Calculated properties

When Al3RhY2 (No. 166) is calculated with r²SCAN, the mean interband ε″ (800–2500 nm) is 44.

When the 99Ru Mössbauer spectrum of Ga2Ru3Sc3B (No. 189) is calculated with r²SCAN, the Ru Mössbauer shift δ (w.r.t. Ru metal) is -0.26 mm/s, the quadrupolar coupling constant at the Ru nucleus is -0.47 mm/s, the principal component of the electric field gradient at the ruthenium site is -6.05 ×10²¹ V/m² and the Ru-site field-gradient asymmetry parameter is 0.46.

We ran r²SCAN on Y2Pt2Au (P4/mbm) and found that its absorptive part of the interband relative permittivity at 0.5 eV is 74, its absorptive part of the interband relative permittivity at 0.75 eV is 52, its absorptive part of the interband relative permittivity at 1 eV is 37, its absorptive part of the interband relative permittivity at 1.25 eV is 23, its absorptive part of the interband relative permittivity at 1.5 eV is 17 and its absorptive part of the interband relative permittivity at 2 eV is 11.

When C16H12N2S (No. 2) is calculated with r2SCAN+rVV10, the energy offset between the first and second valence bands is 0.14 eV.

We ran r²SCAN on CaNiGe (I41md) and found that its ρλ figure of merit along the worst transport axis is 26.0 ×10⁻¹⁶ Ω m².

We ran r2SCAN+rVV10 on PbBa5P2 (No. 140) and found that its B/G ratio is 1.58, its longitudinal elastic wave velocity (v_l) is 3.11 km/s, its transverse sound velocity is 1.82 km/s, its average speed of sound is 2.02 km/s, its θ_D is 178 K and its minimum lattice contribution to the thermal conductivity is 0.33 W/(m·K).

We ran r²SCAN on Ni4Sr3P4 (No. 71) and found that its Re(ε) at 633 nm is -0.02 and its dielectric loss factor ε″ at 633 nm wavelength is 9.8.

We ran HSE on Pu2LiRb3O9 (No. 164) and found that its computed band gap E_g is 2.70 eV.

We ran r²SCAN on Ir7Ca3B2 (No. 166) and found that its compression modulus is 196 GPa.

When FeK2Cl2F2 (No. 12) is calculated with HSE, the computed band gap E_g is 4.25 eV.

When ScIn3S6 (R3) is calculated with r2SCAN with spin–orbit coupling, the E_g (r2SCAN+SOC) is 1.88 eV.

We ran r²SCAN on Pt2Pd3Fe3 (No. 65) and found that its Fermi-level density of states is 0.53 per eV per atom.

When GaAuY (No. 44) is calculated with r²SCAN, the bare intraband plasma frequency ħω_p is 3.94 eV, the minimum unscreened plasma energy over polarizations is 3.71 eV, the energy of the lowest-lying plasmon is 13.05 eV, the negative of the ratio of the real to the imaginary part of the permittivity at 633 nm is 0.07, the solar absorptivity of the opaque material is 46 % and the T_vis of a 10 nm film is 31 %.

When ScP5 (No. 11) is calculated with r²SCAN, the E_form is -0.53 eV atom⁻¹.

When La2Mn2Si2C (C2/m) is calculated with r²SCAN, the stiffness matrix element C11 is 180 GPa, the stiffness matrix element C12 is 28.0 GPa, the stiffness matrix element C13 is 27.2 GPa, the stiffness matrix element C22 is 166 GPa, the stiffness matrix element C23 is 61.2 GPa and the stiffness matrix element C33 is 136 GPa.

We ran HSE on Pt8Rh2Fe (No. 12) and found that its computed band gap E_g is 0.00 eV.

When Zn2Ag (No. 63) is calculated with r²SCAN, the spectral position of the reflectivity minimum is 600 nm and the R_min at the reflectivity dip is 56 %.

When BiCuRh2 (No. 225) is calculated with r²SCAN, the Re(ε) at 633 nm is -2.0 and the dielectric loss factor ε″ at 633 nm wavelength is 15.

When FeMgGeO4 (No. 74) is calculated with r2SCAN+U, the n-type DOS effective mass is 0.40 m_e, the effective density of states in the conduction band at 300 K is 6.3e+18 cm⁻³, the gap to the next-higher conduction band in the same spin channel is 1.17 eV, the m_h* is 9.3 m_e, the effective hole mass for density of states calculations is 10 m_e and the effective valence band density of states (300 K) is 8e+20 cm⁻³.

We ran r²SCAN on SnLa3LiS7 (No. 173) and found that its B/G ratio is 2.14, its longitudinal elastic wave velocity (v_l) is 4.49 km/s, its transverse sound velocity is 2.41 km/s, its average speed of sound is 2.69 km/s, its θ_D is 280 K and its minimum lattice contribution to the thermal conductivity is 0.63 W/(m·K).

When RuCoLa6Ca2 (No. 225) is calculated with r²SCAN, the distance between the nearest lanthanum and cobalt atoms is 2.78 Å, the distance between the nearest lanthanum and ruthenium atoms is 2.83 Å and the distance between the nearest calcium and lanthanum atoms is 3.97 Å.

We ran r²SCAN on Ir9NiCr2 (No. 123) and found that its stiffness matrix element C11 is 510 GPa, its stiffness matrix element C12 is 214 GPa, its stiffness matrix element C13 is 212 GPa, its stiffness matrix element C33 is 512 GPa, its stiffness matrix element C44 is 236 GPa and its stiffness matrix element C66 is 252 GPa.

When RuGd2Li (No. 225) is calculated with r²SCAN, the perceptual lightness L* is 75, the CIELAB a* (+ red, − green) is -2, the CIE b* is 5 and the CIELAB chroma C* is 5.

When Sc3N2 (No. 166) is calculated with r²SCAN, the stiffness matrix element C11 is 303 GPa, the stiffness matrix element C12 is 68.7 GPa, the stiffness matrix element C13 is 35.0 GPa, the stiffness matrix element C33 is 238 GPa, the stiffness matrix element C44 is 20.3 GPa and the stiffness matrix element C14 is -8.6 GPa.

When Ni4CoZr (No. 216) is calculated with r²SCAN, the spectral position of the reflectivity minimum is 410 nm and the R_min at the reflectivity dip is 46 %.

When CsRh5Te8 (C2/m) is calculated with r2SCAN+rVV10, the V/N is 25.8 A^3/atom.

We ran r2SCAN shifted to the HSE06 gap on gamma-trisilicon tetranitride and found that its threshold energy for direct absorption of 10 per micrometer is 7.27 eV, its 589 nm absorption coefficient due to k-conserving transitions is 0.00 per μm and its ideal solar cell efficiency for a 0.5 μm thick absorber with direct absorption only is 0.0 %.

We ran r²SCAN on FeSc4Ge8 (No. 25) and found that its Fermi-level density of states is 0.35 per eV per atom.

We ran r²SCAN on Sc2CuAu2ZnAl2 (P-4m2) and found that its N(E_F) with SOC is 0.21 per eV per atom.

We ran r²SCAN on Sn4Co4La3 (No. 217) and found that its max. atomic-sphere spin moment m_s is 1.46 μ_B and its ΔE (lowest non-altermagnetic order minus lowest altermagnetic order) is -15 meV per magnetic atom.

When Ga2InLa8 (No. 12) is calculated with r²SCAN, the In 5p PDOS per atom integrated over occupied states is 2.1, the centre of gravity of the occupied In 5p states with respect to the Fermi energy is -1.30 eV, the Ga 4s PDOS per atom integrated over occupied states is 1.2, the centre of gravity of the occupied Ga 4s states with respect to the Fermi energy is -5.79 eV, the Ga 4p PDOS per atom integrated over occupied states is 2.1 and the centre of gravity of the occupied Ga 4p states with respect to the Fermi energy is -1.29 eV.

We ran r2SCAN+U on Mn3CrSn2P6O24 (No. 1) and found that its bandgap pressure coefficient α_P is 6.2 meV/GPa, its computed dE_g/d ln V is -0.85 eV, its computed direct-gap volume deformation potential a_V is -0.71 eV, its fractional change in magnetic moment per fractional change in volume is 0.09 and its bulk modulus of elasticity is 137 GPa.